1. ZrSnO4 (space group C2), +1.5% biaxial strain in the (001) plane: r²SCAN electron effective mass m* 0.73 mₑ
2. ordered MgSn0.5Si0.5O3 (space group Cm): mBJ electron effective mass m* 0.60 mₑ
3. Ge1 Pb2 Se3 (space group P-3m1): SCAN (remark: doubtful: the gap is so narrow that the bands may be inverted) electron effective mass m* 0.10 mₑ
4. perovskite potassium zinc trifluoride, -1% [001] uniaxial strain: GGA-PBEsol electron effective mass m* 0.44 mₑ
5. Sn2ZrTiO6 (space group Pmm2): GGA-PBEsol (remark: doubtful) electron effective mass m* 0.32 mₑ
6. Ge2 Sb1 Sc1 Te5 (space group P3m1), -1% [11-20] uniaxial strain: PBE+D2 (remark: doubtful) electron effective mass m* 0.17 mₑ
7. Pb2ZrTiO6 (space group P4/mmm), at 2.5 GPa: r2SCAN+rVV10 electron effective mass m* 0.79 mₑ
8. ordered W0.5Mo0.5O3 (space group Pm), under biaxial strain of +2% in the (001) plane, other dimensions fixed: rev-vdW-DF2 (remark: doubtful) electron effective mass m* 0.98 mₑ
9. PbCdSe2 (space group R3m): GGA-PBE electron effective mass m* 0.27 mₑ
10. baddeleyite-type titanium(IV) oxide (space group P2_1/c), +1.6% biaxial strain parallel to (001): GGA-PBEsol (remark: doubtful) electron effective mass m* 1.85 mₑ [experiment: unstrained TiO2 (anatase, I41/amd): electron mass 1 m_e (single crystal)]
11. O6 Sn1 Sr2 Ti1 (space group P4/m): GGA-PBE electron effective mass m* 0.45 mₑ
12. 3R-WS2 (space group R3m), -0.75% biaxial strain in the (0001) plane: PBEsol+D3(BJ) electron effective mass m* 0.45 mₑ